DFT results

We ran r2SCAN+SOC on a neutral S vacancy defect (site 4 of 8) in rhombohedral HgZn₃S₄ [R3m, rhombohedral] (48-atom cell, from the pure elements) (remark: doubtful: it includes the strain energy of another functional's geometry) and found that its E_f is 4.27 eV.

We ran hybrid DFT (HSE06) on monoclinic La₈Al₂Ge(0 1 0) surface [C2/m, monoclinic] (7.8 Å film) and found that its WF is 3.12 eV.

We ran DFT-PBEsol on Mn substituting for V in SrVO2H [P4/mmm] (1 in 8) (remark: doubtful) and found that its ΔE_sub is 0.71 eV.

We ran MGGAC on Fe replacing Ge (6-fold site) in orthorhombic CaGe₂O₅ (1 in 8) and found that its total spin magnetic moment of the cell is 1.988 μ_B and its maximum local spin moment is 1.815 μ_B.

We ran rev-vdW-DF2 on Nb replacing Ta (site 3 of 4) in monoclinic Ta₄MoSe₁₀ [Cm, monoclinic] (1 in 12) and found that its DOS within ~0.4 eV of EF is 0.554 states/eV per atom.

When a neutral Ta-on-Hf antisite defect (site 1 of 2) in rhombohedral Hf₄TaC₅ [R3̄m, rhombohedral] (30-atom cell, from the pure elements) is calculated with optB88-vdW (remark: doubtful: it includes the strain energy of another functional's geometry), the E_f is 0.49 eV.

When a neutral Ba vacancy defect in tetragonal Ba₂Cu₄SnGe₃ [P4̄m2, tetragonal] (30-atom cell) is calculated with BEEF-vdW, the DOS within ~0.4 eV of EF is 0.516 states/eV per atom.

When the (100) surface of Fr2TaOCl5 [I4mm] (10.6 Å film) is calculated with r2SCAN+D3(BJ)-ATM, the theoretical lowest direct bandgap is 3.030 eV.